DFT results

Task: estimate the TASK result for an As vacancy near the interface of HfO2 on GaAs(110) (5.0 Å into the GaAs from interface 1, the upper (110) face of GaAs against HfO2, at a site bonded to 4 Ga) (remark: one site in one model; shallow levels aren't counted; the defect moves or rebonds away from this site).
Answer: stable charge state q at E_F = E_V (GaAs) 1 e and q (E_F at GaAs CBM) -3 e